Calculated properties

ordered RbSbS0.5Te1.5 (P1, No. 1) by PBE0-1/3 => computed bandgap 2.93 eV
Zr2VC2N (I4/mmm, No. 139) by PBEsol+SOC => computed bandgap 0.00 eV